Calculated properties

## Ru (ruthenium metal) [P6_3/mmc, #194], (0001) cleavage with Ti replacing Ru atoms at the fracture plane, 3.95 Ti atoms/nm² (1 per 4 primitive surface cells), charge-neutral supercell, cleaved between atomic layers 2.13 Å apart
PBEsol on rescaled r²SCAN geometries results
remark: the same calculation in r2SCAN missed its lab check
change in the relaxed work of separation per Ti atom (its segregation energy from the crystal to the new surface, negative if it embrittles): -0.29 eV
relative change in the relaxed work of separation (from the pure crystal's): -3.0 %